Simulation summary

compound & symmetry & case & functional & remark & result & observed \\
\hline
half-Heusler MnNiSb & F$\bar{4}$3m, cubic & neutral Mn-on-Ni antisite defect (MnNi), 24-atom supercell & DFT (PBE) & doubtful & average outward relaxation of the first-neighbor shell around the defect 0.011 Å; maximum host-atom displacement 0.029 Å & - \\
B3 AlAs(110) surface & - & slab thickness = 8.1 Å & HSE06@PBE & - & calculated band gap E$_{g}$ 1.83 eV & bulk AlAs (cubic, F-43m): band gap = 2.16 eV (indirect) \\
Fe-Co compound Fe$_{2}$Co$_{3}$ & I4/mmm, tetragonal & neutral vacant Co site (VCo) (14-fold site), 25-atom supercell & DFT (PBE) & - & mean density of states in a window of roughly ±0.4 eV centred on E$_{F}$ 0.772 states/eV per atom; DOS spin polarization near E$_{F}$ -58.49 %; net magnetic moment of the simulation cell (spin only) 50.97 μ_B; highest spin moment of any atom 2.774 μ_B & - \\
Sn3SiO8 & Pmmm & - & MACE-MPA-0+D3(BJ) (machine-learned potential) & - & volume per atom 11.3 Å³ per atom & - \\